Within PET-OMat-S (machine-learned potential), HfAgNiCu (space group Pmmm, No. 47) (remark: without LO-TO splitting) is found to have a highest-frequency Γ mode without LO–TO splitting of 199 cm^-1.

Within HSE06, HgHfPd (space group P4/nmm) (remark: without LO-TO splitting) is found to have a highest-frequency Γ mode without LO–TO splitting of 170 cm^-1.

Within PET-OMAD-S (machine-learned potential), SrPtP2 (space group P2/m, No. 10) (on the lattice of SrPtAs2) (remark: without LO-TO splitting) is found to have a highest-frequency Γ mode without LO–TO splitting of 333 cm^-1.

rock salt HfC (+1.5% uniaxial strain along [110], other dimensions held) was studied in HSE06 (remark: without LO-TO splitting), where its highest-frequency Γ mode without LO–TO splitting equals 424 cm^-1.

Within PBEsol, Li5Ag3 (space group Cmmm, No. 65) (remark: without LO-TO splitting) is found to have a highest-frequency Γ mode without LO–TO splitting of 413 cm^-1.

HfZr2S2Se4 (space group P3m1, No. 156) (+1.5% biaxial strain in the (0001) plane, other dimensions held) was studied in rVV10 (remark: without LO-TO splitting), where its highest-frequency Γ mode without LO–TO splitting equals 292 cm^-1.

Na3VS2Se2 (space group Cmm2, No. 35) was studied in r²SCAN+D3(BJ) (remark: without LO-TO splitting), where its highest-frequency Γ mode without LO–TO splitting equals 488 cm^-1.

Within PET-MAD-S 1.6 (machine-learned potential), Mg2Zn2S3Te (space group P3m1, No. 156) (remark: without LO-TO splitting) is found to have a highest-frequency Γ mode without LO–TO splitting of 401 cm^-1.

TaSi (space group Pnma, No. 62) (-0.5% uniaxial strain along [001]) was studied in r²SCAN (remark: without LO-TO splitting), where its highest-frequency Γ mode without LO–TO splitting equals 449 cm^-1.

Within PBEsol, RbAu3S2 (space group P-3m1) (remark: without LO-TO splitting) is found to have a highest-frequency Γ mode without LO–TO splitting of 344 cm^-1.

huanzalaite (MgWO4) (+2% biaxial strain in the (001) plane) was studied in PET-OMAD-S (machine-learned potential) (remark: without LO-TO splitting), where its highest-frequency Γ mode without LO–TO splitting equals 879 cm^-1. Measurements on unstrained MgWO4 (wolframite, P2/c) find a highest zone-centre phonon of 916.8 cm⁻¹ (298 K, highest Raman-active mode, Ag; infrared modes not listed, Raman spectroscopy).

TiTaNbRu3 (space group P4mm) was studied in PBEsol (remark: without LO-TO splitting), where its highest-frequency Γ mode without LO–TO splitting equals 289 cm^-1.

LaMn2Ga2 (space group I4/mmm, No. 139) was studied in r²SCAN (remark: not the ground state; without LO-TO splitting), where its highest-frequency Γ mode without LO–TO splitting equals 208 cm^-1.

Within WC, ordered Cd0.5Hg0.5Se (space group P4/mmm, No. 123) (remark: without LO-TO splitting) is found to have a highest-frequency Γ mode without LO–TO splitting of 168 cm^-1.

Ga5N3P2 (space group R-3m, No. 166) was studied in PBEsol (remark: without LO-TO splitting), where its highest-frequency Γ mode without LO–TO splitting equals 489 cm^-1.

Within r²SCAN, alpha-BiFeO3 (+2% biaxial strain in the (10-10) plane, other dimensions held) (remark: without LO-TO splitting) is found to have a highest-frequency Γ mode without LO–TO splitting of 614 cm^-1. Experiment gives unstrained BiFeO3 (rhombohedral R3c) a highest zone-centre phonon of 525 cm⁻¹ (bulk sample, E mode, Raman spectroscopy).

Within PBEsol, SrSc2O4 (space group Ama2) (-0.5% biaxial strain in the (010) plane) (remark: without LO-TO splitting) is found to have a highest-frequency Γ mode without LO–TO splitting of 731 cm^-1.

Ba2TiSnO6 (space group Fm-3m, No. 225) was studied in PET-MAD-S 1.6+D3(BJ) (machine-learned potential) (remark: without LO-TO splitting), where its highest-frequency Γ mode without LO–TO splitting equals 760 cm^-1.

Within PBEsol, Ca2FeAgO6 (space group R-3, No. 148) (on the lattice of Sr2FeAgO6) (remark: without LO-TO splitting) is found to have a highest-frequency Γ mode without LO–TO splitting of 557 cm^-1.

Within PBEsol, PtPd2Li (space group P4/mmm, No. 123) (remark: without LO-TO splitting) is found to have a highest-frequency Γ mode without LO–TO splitting of 374 cm^-1.

Within PBEsol, CaAg2Se2 (space group P-3m1) (remark: without LO-TO splitting) is found to have a highest-frequency Γ mode without LO–TO splitting of 189 cm^-1.

Within r²SCAN, Fr2AgAsCl6 (space group Fm-3m, No. 225) (+2.4% biaxial strain in the (001) plane) (remark: without LO-TO splitting) is found to have a highest-frequency Γ mode without LO–TO splitting of 254 cm^-1.

Within BEEF-vdW, CaAuAs (space group P63mc, No. 186) (on the lattice of CaAuSb) (remark: doubtful; without LO-TO splitting) is found to have a highest-frequency Γ mode without LO–TO splitting of 181 cm^-1.

Within r²SCAN, Al3Co2 (space group P-3m1, No. 164) (remark: without LO-TO splitting) is found to have a highest-frequency Γ mode without LO–TO splitting of 394 cm^-1.